DFT results

At the TASK level, hydrogen at an interstitial site near the junction of orthorhombic-phase Hf0.5Zr0.5O2(100) and amorphous SiO2 (2.3 Å into the orthorhombic Hf0.5Zr0.5O2 from interface 1, bonded to 1 O at charge +1, bonded to 1 Si at charge -1) (remark: one site in one model; shallow levels aren't counted; its depth differs with its charge) shows a stable charge state with the Fermi level at the VBM of orthorhombic Hf0.5Zr0.5O2 of 1 e and a stable charge q for E_F at the CBM of orthorhombic Hf0.5Zr0.5O2 of -1 e.